First-principles data

iridium monoboride [No. 129], (100) facet, 12.8 Å thick film by HSE06 (remark: doubtful: it includes the strain energy of another functional's geometry) => surface energy per unit area 2.56 J m-2
NbCoCuIn [No. 216], (110) facet, 10.8 Å thick film by SCAN+rVV10 (remark: doubtful: it includes the strain energy of another functional's geometry) => surface energy per unit area 2.05 J m-2